First-principles data

With GGA-PBEsol, we obtain for half-Heusler TaCoSn in F-43m, no. 216 an enthalpy of formation of -0.3 eV/atom.

Calculations on La2O2(O2) in C2/m, no. 12 with GGA-PBEsol yield an enthalpy of formation of -2.9 eV/atom.